We ran ωB97X-D3(BJ) on gaseous Hf(EtCp)(NMe2)2⁻ (singlet, anion of: bis(dimethylamido)(ethylcyclopentadienyl)hafnium) (remark: more diffuse functions might bind the anion more) and found that its shortest centre–ligand Hf–C bond distance is 2.380 Å, its largest Hf–C separation between centre and ligand is 2.592 Å, its central atom–ligand distance d(Hf–N) is 2.094 Å, its smallest EtCp-Hf-N angle is 115 degrees, its largest EtCp-Hf-N angle is 129 degrees and its nitrogen–hafnium–nitrogen angle is 115 deg.
We ran DFT (r2SCAN) on an unsupported (110) film with a thickness of 0.85 nm, made of IrAl intermetallic (Pm-3m) (4-layer slab at 300 K, current in the [1-10] direction) (remark: not checked against measurements) and found that its G_ball/W is 6.35 G₀/nm, its area-normalized ballistic conductance is 0.581 ×10¹⁵ S/m², its ratio of ballistic conductance per cross-sectional area to that of the bulk is 1.90 and its σ/σ_bulk (same constant τ) is 1.56.
We ran PBE0-D3(BJ)//ωB97M-V on the gas-phase reaction Ir(C5Me5)(C2H4)2 + NH3 → Ir(NH2)(C2H4)2 + C5Me5H (remark: not checked against measurements; the saddle lies below the separated products; the barrier from the reactants' complex may be much higher) and found that its enthalpy of activation at 298 K (one step, relative to separated reactants) is 189.5 kJ/mol.
When the gas-phase reaction Hf(CH2Ph)Cl3 → HfCl3 + CH2Ph is calculated with a collision-limit estimate on ωB97M(2)//PBE0-D3(BJ) (remark: not checked against measurements), the upper bound on log10(k∞/s⁻¹) at 200 °C is -13.3, the upper bound on log10(k∞/s⁻¹) at 300 °C is -7.6 and the upper bound on log10(k∞/s⁻¹) at 400 °C is -3.6.
When In substituting for one Si atom at a depth of 3.0 Å in Si-terminated NiSi2(111) is calculated with rev-vdW-DF2 (remark: this method missed its lab check on pure metals), the reaction energy of In-for-Si substitution by InH3 gas, with 3/2 H2(g) and solid Si as by-products is -1.29 eV and the energy change on moving the impurity to this site from an equivalent site 4.6 Å below the surface is -0.05 eV.
When an O atom (bonded to 2 Ga and 2 Zn; 2.60 Å from the defect) at an O vacancy (charge 0; the missing O was bonded to 3 Ga; nearest metals Ga at 1.5 Å, Ga at 1.7 Å, Ga at 2.3 Å, Ga at 3.1 Å and Zn at 3.1 Å) in amorphous multicomponent oxide with In, Ga and Zn cations in a mole ratio of 1:4:1 is calculated with LAK on r2SCAN geometries (remark: such values missed their lab check; a learned potential made the glass), the electric quadrupole coupling constant C_Q of the O-17 nucleus is 3.08 MHz.
We ran DFT (r2SCAN) on an O atom (bonded to 3 In and 1 Ga; 2.93 Å from the defect) at interstitial H (charge +1; as a hydroxyl; nearest metals Ga at 2.3 Å, Ga at 2.3 Å, Zn at 2.5 Å, In at 2.9 Å and In at 3.0 Å) in reduced-density amorphous InGaZnO4 (ρ = 5.53 g cm⁻³) (remark: such values missed their lab check; a learned potential made the glass; includes a lasting rearrangement of the glass) and found that its electric quadrupole coupling constant C_Q of the O-17 nucleus is 2.93 MHz and its EFG asymmetry parameter η is 0.88.
When an O vacancy near an interface of the HfO2/SiO2/Si(110) stack (1.6 Å into the amorphous SiO2 from interface 2, the first interface of SiO2 with HfO2, at a site bonded to 2 Si) is calculated with hybrid DFT (HSE06) (remark: one site in one model; a metastable level; not converged with the cell's size; this method missed its lab check), the defect level (+2/+1) above EV of silicon is 0.51 eV, the E_CBM(Si) − ε(+2/+1) is 0.62 eV, the E(+2/+1) − EV, with EV of amorphous SiO2 is 4.16 eV, the E_CBM(a-SiO2) − ε(+2/+1) is 3.31 eV, the E(+2/+1) − EV, with EV of amorphous HfO2 is 3.36 eV and the E_CBM(a-HfO2) − ε(+2/+1) is 2.20 eV.
When wurtzite GaN with La on 16.7% of the cation sites ((0001) film at +1% biaxial strain, one quasi-random Ga40La8N48 cell, uniform polarization reversal through the layered hexagonal structure) is calculated with DFT (r2SCAN) (remark: not checked against measurements), the polarisation switching barrier is 412.5 meV per formula unit, the energy offset of the reversed-polarization state from the starting state, without dopant migration is 8.2 meV per formula unit and the ferroelectric polarization Ps along c, half of the total reversal 2P_s is 115.7 μC/cm².
When an N vacancy near the interface of Si3N4 deposited on the polar faces of Al0.25Ga0.75N (a-Si3N4/Al0.25Ga0.75N(000-1) N-face, interface 2, 2.3 Å into the a-Si3N4, site bonded to 3 Si) is calculated with hybrid DFT (HSE06) (remark: one site in one model; the glass itself may hold the carrier; includes a wider rearrangement of the stack; the defect moves or rebonds away from this site; not converged with the cell's size; this method missed its lab check; includes rebonding), the ΔQ (+3/-1) is 20.8 amu^½ Å.
When a neutral Ag atom interacting with a neutral La atom in vacuum (lowest state found, E(AB) − E(A) − E(B)) is calculated with scalar-relativistic LDA (remark: not checked against measurements), the interaction energy at a separation of 1.4 Å is 42.11 eV, the interaction energy at a separation of 1.5 Å is 26.73 eV, the interaction energy at a separation of 1.6 Å is 16.72 eV, the interaction energy at a separation of 1.8 Å is 5.856 eV, the interaction energy at a separation of 2 Å is 1.112 eV and the interaction energy at a separation of 2.2 Å is -1.066 eV.
When the (O_i–O_i) defect complex in monoclinic HfO2 (P2_1/c) (charge +1, spin 1/2, about C1 symmetry, nucleus: O with 1 O at 1.37 Å and 3 Hf at 2.21 to 2.82 Å, part of the defect and with the most spin) is calculated with PBEsol on HSE06 geometries, the isotropic hyperfine parameter a for ¹⁷O is -21.9 MHz, the anisotropic ¹⁷O hyperfine coupling constant b (A∥ = a + 2b) is -85.8 MHz and the Voronoi spin population of the atom is 0.470 electrons.
When Cu 3-atom cluster supported on TiN(111) with a complete O layer occupying the next layer of N sites (most stable cluster geometry obtained, surface reaction not included) is calculated with DFT (PBEsol) (remark: the same calculation in r2SCAN+rVV10 missed its lab check; an idealized termination), the binding energy per atom relative to isolated adatoms (positive = bound) is 0.44 eV, the energy required to detach a single atom from the cluster onto the bare surface as an isolated adatom is 1.52 eV, the E/atom above the bulk metal is 1.63 eV and the E_bind per atom, free-atom reference (positive = stable) is 2.45 eV.
When an In atom (bonded to 5 O and 1 H; to 5 O without the defect; 2.00 Å from the defect) at interstitial H (charge -1; as H on metal; nearest metals In at 1.8 Å, In at 2.0 Å, In at 3.0 Å, Ga at 3.0 Å and Zn at 3.2 Å) in amorphous multicomponent oxide with In, Ga and Zn cations in a mole ratio of 2:1:2 is calculated with DFT (r2SCAN) (remark: such values missed their lab check, which had only other elements; a learned potential made the glass; usually not the lowest form at this charge), the QCC C_Q for In-115 is -177 MHz and the EFG asymmetry parameter η is 0.18.
When gaseous Ta(OH)2 (name: dihydroxotantalum) is calculated with binary-encounter-Bethe (BEB) theory on Hartree-Fock orbitals with an ωB97M-V threshold (remark: not checked against measurements; Hartree-Fock's electronic state may differ from DFT's; a ground state's spin is unsure), the total electron impact ionisation cross-section at 50 eV is 8.54 Å², the total electron impact ionisation cross-section at 70 eV is 8.95 Å², the total electron impact ionisation cross-section at 100 eV is 8.74 Å², the total electron impact ionisation cross-section at 200 eV is 7.08 Å², the total electron impact ionisation cross-section at 500 eV is 4.26 Å² and the total electron impact ionisation cross-section at 1000 eV is 2.61 Å².
When the fcc Ir Σ3(112)[1-10] symmetric tilt GB with Cl solute (boundary loaded with 1.38 solute atoms per nm²) is calculated with RPBE (remark: the same calculation in r2SCAN missed its lab check), the minimum segregation energy over all sites, relative to the most stable bulk Ir site (negative if bound) is -1.57 eV.
We ran r2SCAN+rVV10 on CoCp(CO)2 adsorbed on fluorinated β-Ga2O3(010), with 2.9 terminal F and 8.7 bridging F per nm² (not dissociated, surface concentration 0.73E14 cm-2) (remark: the surface is metastable, as it has a lower form; a bond of the surface opens) and found that its Bader charge on the adsorbate (net, positive for electron loss) is 0.65 e and its adsorption-induced change in vacuum level, ΔE_vac is -1.46 eV.
We ran transition-state theory on HSE06-D3(BJ)//r2SCAN+rVV10 on the reaction Si2H6(g) → Si2H5* + H* (dissociative adsorption) at the two atoms of one dimer (bare Si and bare Si) on bare Si(001)-(2×1) surface, biaxial strain −3.0% (2.22 nm² simulation cell) (remark: r2SCAN+rVV10 missed its lab check on barriers) and found that its lg(r/s⁻¹) per free surface site, gas → TS, 1 Torr, 600 °C is 4.3, its lg(r/s⁻¹) per free surface site, gas → TS, 1 Torr, 800 °C is 3.7, its lg(r/s⁻¹) per free surface site, gas → TS, 1 Torr, 1000 °C is 3.4, its log10 of the surface reaction rate constant in s⁻¹, starting from the adsorbed state, at 400 °C is 9.9, its log10 of the surface reaction rate constant in s⁻¹, starting from the adsorbed state, at 600 °C is 10.3 and its log10 of the surface reaction rate constant in s⁻¹, starting from the adsorbed state, at 800 °C is 10.5.
When the gas-phase dissociative electron attachment e⁻ + SiH2(NCMe) → SiH(NCMe)⁻ + H (NCMe: acetonitrile) is calculated with r2SCAN-D4//ωB97X-D3(BJ) (remark: not checked against measurements), the 0 K thermochemical threshold energy is 1.76 eV.
When gaseous PH2(CF3)⁺ (doublet, cation of: (trifluoromethyl)phosphine) is calculated with ωB97X-D3(BJ), the net Hirshfeld charge on the P atom is 0.56 e, the Hirshfeld atomic charge of each H is 0.12 e, the Hirshfeld partial charge of the trifluoromethyl (CF₃) ligand is 0.20 e, the Hirshfeld spin density on P is 0.83, the Hirshfeld spin density on each hydrogen atom is 0.04 and the Hirshfeld spin population on the CF3 ligand is 0.10.
We ran CCSD(T)//ωB97X-D3(BJ) on gaseous AlH(AsH3) (name: (arsine)hydridoaluminium) (remark: not checked against measurements) and found that its anion vertical detachment energy (after anion rearrangement) is 1.42 eV.
When the reaction Ge-S + H2O → Ge-OH + H-S of one molecule with one Ge-S bond in GeS2 (amorphous) (representative scissile bond of 2.23 Å, attacked Ge center 4-fold coordinated by S, departing S 2-fold by Ge with a bond angle of 109°) is calculated with r2SCAN+rVV10 (remark: not checked against measurements; a learned potential made the glass; other bonds change too), the energy of the pre-reaction complex relative to the gas-phase molecule and the bare glass is -0.28 eV.
When an O vacancy in amorphous In-Ga-Zn oxide (In:Ga:Zn = 4:1:1) (174-atom sample no. 1, Fermi level at the conduction band minimum, against ½O2) is calculated with DFT (r2SCAN) (remark: a learned potential made the glass; not checked against measurements; corrected for the glass's own relaxation), the ΔEf of the most stable configuration among the sites, q = +2 is 1.14 eV.
When the reaction [C5H13O2Si]* + Ru(tmm)(CO)3 → [C5H13O2Si]Ru(tmm)(CO)2* + CO (Ru(tmm)(CO)3 = tricarbonyl(trimethylenemethane)ruthenium) at a full inhibitor layer of trimethoxy(propyl)silane (bound by Si(nPr)(OMe)3 + H* → SiC5H13O2* + CH4O; 2.8 per nm²) on amorphous SiO2 with 4.1 OH/nm² (1.45 nm² periodic slab model) is calculated with HSE06-D3(BJ)//r2SCAN+rVV10 (remark: not checked against measurements; one patch of a glass that a learned potential made; the separated products may be too high; the slab has a lower form), the reaction energy from the separated reactants to the separated products is 1.36 eV.